Calculated properties

According to DD-r2SCAN, C(i) in sapphire (Al2O3) (net magnetization 1 μB (q = +1), 0 μB (q = 0), metastable geometry for q = +1) (remark: one charge is never the lowest (negative U); a lower electronic state was found; such values missed their lab check) has an E(q = +1, Req of q = 0) − E(q = +1, Req of q = +1) of 1.55 eV, a Huang–Rhys S of the final charge state +1 after a vertical transition at the geometry of charge state 0 of 19, a ħΩ (charge +1, +1/0 configuration coordinate) of 75 meV, an E(q = 0, Req of q = +1) − E(q = 0, Req of q = 0) of 1.60 eV, a Huang–Rhys S of the final charge state 0 after a vertical transition at the geometry of charge state +1 of 20 and a ħΩ (charge 0, +1/0 configuration coordinate) of 75 meV.